compound & symmetry & theory & effective mass of electrons [m₀] \\
\hline
GaKPbS$_4$ & I$\bar{4}$ & SCAN & 0.76 \\